First-principles data

1. Ba4CeZr3O12 in Im-3m: HSE06 calculated band gap with spin-orbit coupling 4.30 eV
2. Rh2Pt6Zn in P42/mnm: r2SCAN calculated band gap with spin-orbit coupling 0.00 eV
3. low-temperature Ni3Sn2: r2SCAN calculated band gap with spin-orbit coupling 0.00 eV
4. InNbS2 in P-6m2: HSE06 calculated band gap with spin-orbit coupling 0.00 eV
5. Sr2RhPt3Ga4 in P-4m2: r2SCAN calculated band gap with spin-orbit coupling 0.00 eV
6. Cs2Au2Si in C2/c: HSE06 calculated band gap with spin-orbit coupling 0.00 eV
7. Sc6Sn2CN in P4/mmm: r2SCAN calculated band gap with spin-orbit coupling 0.00 eV
8. C6H11AlCl2O in P-1: HSE06 calculated band gap with spin-orbit coupling 7.34 eV
9. Mn2Co3IrGa2 in P-4m2: r2SCAN calculated band gap with spin-orbit coupling 0.00 eV
10. ThCr2Si2-type TbIr2Si2: r2SCAN (remark: 4f levels left out) calculated band gap with spin-orbit coupling 0.00 eV
11. MgZrPtAg in F-43m: r2SCAN calculated band gap with spin-orbit coupling 0.00 eV
12. Hf3NiPdAuAl3 in P-6: r2SCAN calculated band gap with spin-orbit coupling 0.00 eV
13. BaRhIrCu in R3m: r2SCAN calculated band gap with spin-orbit coupling 0.00 eV
14. wurtzite HgTe in P63mc: HSE06 calculated band gap with spin-orbit coupling 0.00 eV; vs measured: HgTe (F-43m): band gap 0.0 eV (300 K)
15. KMnThS3 in Cmcm: r2SCAN+rVV10 calculated band gap with spin-orbit coupling 0.00 eV
16. FeIrPd in P4/nmm: r2SCAN calculated band gap with spin-orbit coupling 0.00 eV